| Formula | Space group | Theory | Result |
|---|---|---|---|
| K2AlF5 (potassium pentafluoroaluminate) | P4/mmm | DFT (r2SCAN) | average QTAIM atomic volume of K 19.0 Å³; average QTAIM atomic volume of Al 3.0 Å³; average QTAIM atomic volume of F 15.0 Å³ |
| scandium zinc germanide Sc2Zn3Ge | Fmmm | DFT (r2SCAN) | average QTAIM atomic volume of Sc 11.9 Å³; average QTAIM atomic volume of Zn 18.3 Å³; average QTAIM atomic volume of Ge 23.8 Å³ |
| Hf-Co-Cu-Al compound Hf3CoCu2Al3 | P-62m | DFT (r2SCAN) | average QTAIM atomic volume of Hf 14.8 Å³; average QTAIM atomic volume of Co 25.1 Å³; average QTAIM atomic volume of Cu 22.0 Å³; average QTAIM atomic volume of Al 9.6 Å³ |
| sodium cadmium chloride Na6CdCl8 | Fm-3m | DFT (r2SCAN) | average QTAIM atomic volume of Na 9.2 Å³; average QTAIM atomic volume of Cd 15.8 Å³; average QTAIM atomic volume of Cl 34.6 Å³ |
| Y-Rh-Zn compound Y2Rh5Zn5 | Pmmm | DFT (r2SCAN) | average QTAIM atomic volume of Y 15.9 Å³; average QTAIM atomic volume of Rh 20.0 Å³; average QTAIM atomic volume of Zn 13.2 Å³ |
| KEuGe2O6 | C2/c | DFT (r2SCAN) | average QTAIM atomic volume of K 19.6 Å³; average QTAIM atomic volume of Eu 15.5 Å³; average QTAIM atomic volume of Ge 8.0 Å³; average QTAIM atomic volume of O 16.3 Å³ |
| VW2Mo2 | C2/m | DFT (r2SCAN) | average QTAIM atomic volume of V 10.9 Å³; average QTAIM atomic volume of W 16.8 Å³; average QTAIM atomic volume of Mo 15.9 Å³ |
| Ca-Ag-Au compound Ca8Ag2Au | C2/m | DFT (r2SCAN) | average QTAIM atomic volume of Ca 25.8 Å³; average QTAIM atomic volume of Ag 59.4 Å³; average QTAIM atomic volume of Au 52.4 Å³ |
| cubic double perovskite Sr2ScTaO6 | - | DFT (r2SCAN) | average QTAIM atomic volume of Sr 16.7 Å³; average QTAIM atomic volume of Sc 7.9 Å³; average QTAIM atomic volume of Ta 8.7 Å³; average QTAIM atomic volume of O 13.8 Å³ |
| Ga12Al6Ge | R-3 | DFT (r2SCAN) | average QTAIM atomic volume of Ga 21.0 Å³; average QTAIM atomic volume of Al 13.8 Å³; average QTAIM atomic volume of Ge 22.5 Å³ |
| Mg-Ag-Bi compound Mg3Ag2Bi | P4/mmm | DFT (r2SCAN) | average QTAIM atomic volume of Mg 7.2 Å³; average QTAIM atomic volume of Ag 32.3 Å³; average QTAIM atomic volume of Bi 39.8 Å³ |
| Ca-La-Au compound CaLaAu2 | Fm-3m | DFT (r2SCAN) | average QTAIM atomic volume of Ca 14.1 Å³; average QTAIM atomic volume of La 22.4 Å³; average QTAIM atomic volume of Au 32.1 Å³ |